Simulation summary

We ran LDA+U on BaCu3Ru4O12 in Im-3 and found that its average DOS within approximately ±0.4 eV of the Fermi level is 0.788 states/eV per atom, its spin polarization ratio near the Fermi energy is 16.48 % and its highest spin moment of any atom is 0.342 Bohr magnetons.

When CrN in I4/mmm (at 10 GPa) is calculated with GGA-PBE (remark: doubtful), the average DOS within approximately ±0.4 eV of the Fermi level is 0.565 states/eV per atom.